Calculated properties

InSbTe3 in R3m, atomically thin sheet, N = 3 layers / LDA (remark: doubtful) / average DOS within approximately ±0.2 eV of the Fermi level 0.170 states/eV per atom
W (wolfram), (001)-cut slab, thickness ~8 Å, In replacing the outermost W atoms / PBEsol / average DOS within approximately ±0.2 eV of the Fermi level 0.585 states/eV per atom
ordered Zr0.5Ti0.5N(11-20) slab in P-6m2, slab thickness = 9.1 Å / r2SCAN / average DOS within approximately ±0.2 eV of the Fermi level 0.406 states/eV per atom
NbMo in Pm-3m / PBE / average DOS within approximately ±0.2 eV of the Fermi level 0.589 states/eV per atom / Fermi-surface average of vF 8.328 10⁵ m/s